Simulation summary

| Compound | Case | Method | Remark | Energy of the transition state less that on the clean surface, both relative to the gas [eV] |
|---|---|---|---|---|
| reaction Si2H6* → 2 SiH3* on Ni/Si-terminated NiSi(111) precovered with 0.6 iPr-dad per nm² | 1.54 nm² cell, iPr-dad: 1,4-diisopropyl-1,4-diazabutadiene | rev-vdW-DF2 | this method missed its lab check on clean surfaces' barriers; the clean surface's value is doubtful; the clean surface's cell may differ in width | -0.10 |